First-principles data

formula	symmetry	system	method	result
Ga₅Al₂As₄Sb₃	R3m, no. 160	-	r²SCAN	calculated E_gap 0.00 eV
Mg₂CoSn	P6₃/mmc, no. 194	(0001) plane strained biaxially by +0.5%	GGA-PBEsol	electronic DOS in a window of about ±0.2 eV centered on the Fermi energy 0.591 states/eV per atom; energy relative to the unstrained structure 0.744 meV per atom; average in-plane stress (σ_xx + σ_yy)/2 (tensile > 0) 1.069 GPa
SnGe	P63mc	-	PET-OMAD-S (machine-learned potential)	total-energy difference E − E_Amm2 -76.98 meV per atom
MgGeTeO₆	P312, no. 149	-	SevenNet-l3i5 (machine-learned potential)	bulk modulus 113 GPa